First-principles data

Calculations on Hg3Ga (P63/mmc) with GGA-PBE yield a density of states within about 0.2 eV of the Fermi level of 0.354 states/eV per atom.

With r²SCAN, we obtain for A15 Cr3Ge (-2% uniaxial strain along [110]) a density of states within about 0.2 eV of the Fermi level of 0.706 states/eV per atom, an energy relative to the unstrained cell of 5.486 meV/atom and a uniaxial stress, positive in tension of -7.595 GPa.

Calculations on GePdNi2Si4 (Pm) with GGA-PBE yield a density of states within about 0.2 eV of the Fermi level of 0.366 states/eV per atom.

Calculations on WTiSi2 (Pmc21) (+0.75% uniaxial strain along [010]) with r²SCAN yield a density of states within about 0.2 eV of the Fermi level of 0.660 states/eV per atom, an energy relative to the unstrained cell of 0.820 meV/atom and a uniaxial stress, positive in tension of 2.674 GPa.

With GGA-PBE, we obtain for Pt3SSe5 (R3) (-1.5% biaxial strain in the (0001) plane) (remark: doubtful) a density of states within about 0.2 eV of the Fermi level of 0.175 states/eV per atom.

Calculations on MgCu2 (I4/mmm) (+3% uniaxial strain along [100], other dimensions held) with WC yield a density of states within about 0.2 eV of the Fermi level of 0.314 states/eV per atom, a mean Fermi velocity of 10.53 10⁵ m/s and a uniaxial stress, positive in tension of 2.766 GPa.

With WC, we obtain for CsCl-type cobalt monosilicide a density of states within about 0.2 eV of the Fermi level of 0.880 states/eV per atom, a spin polarisation near the Fermi level of -54.93 % and a largest spin moment on one atom of 0.499 μB.

Calculations on LiPt7 (Fm-3m) with GGA-PBE yield a density of states within about 0.2 eV of the Fermi level of 1.239 states/eV per atom.

With PBE+D3(BJ), we obtain for copper metasilicate (CuSiO3) (Pmn21) (at 2 GPa) a density of states within about 0.2 eV of the Fermi level of 0.367 states/eV per atom.

Calculations on VZn2Al (P4/mmm) with LDA yield a density of states within about 0.2 eV of the Fermi level of 0.317 states/eV per atom, a mean Fermi velocity of 4.580 10⁵ m/s, a shear modulus (Hill average) of 93.52 GPa, a Young's modulus (Hill average) of 231.0 GPa, an elastic constant C11 of 252.5 GPa and an elastic constant C12 of 88.04 GPa.

With GGA-PBEsol, we obtain for MgTiB4 (Pmmm) (on the lattice of MgScB4) a density of states within about 0.2 eV of the Fermi level of 0.325 states/eV per atom.

Calculations on Cu2ZnO3 (Immm) with GGA-PBE yield a density of states within about 0.2 eV of the Fermi level of 0.616 states/eV per atom.

Calculations on delta′-niobium nitride with LDA yield a density of states within about 0.2 eV of the Fermi level of 0.197 states/eV per atom, a mean Fermi velocity of 4.906 10⁵ m/s and an energy relative to the rocksalt structure of -152.6 meV/atom.

With GGA-PBE, we obtain for InVCSn (P3m1) (at 1.5 GPa) a density of states within about 0.2 eV of the Fermi level of 0.614 states/eV per atom, a spin polarisation near the Fermi level of 31.97 % and a largest spin moment on one atom of 0.302 μB.

Calculations on Sn9Si (R3m) with GGA-PBEsol (remark: doubtful) yield a density of states within about 0.2 eV of the Fermi level of 0.076 states/eV per atom.

Calculations on Co2PBi (P-6m2) (on the lattice of Co2PSb) with GGA-PBE yield a density of states within about 0.2 eV of the Fermi level of 0.677 states/eV per atom and a mean Fermi velocity of 4.385 10⁵ m/s.